Compound	Symmetry	Method	Remark	Enthalpy of formation [eV per atom]	measured
Ti2SiGe	No. 47	DFT (PBEsol)	-	-0.57	-
zinc-blende GaP	F-43m	r2SCAN meta-GGA	doubtful: it includes the strain energy of another functional's geometry	-0.49	formation enthalpy = -24 kcal/mol (298 K)
AgLaOS	No. 119	r2SCAN meta-GGA	doubtful: it includes the strain energy of another functional's geometry	-1.71	-
TaSbS5	No. 107	DFT-LDA	doubtful: it includes the strain energy of another functional's geometry	-0.20	-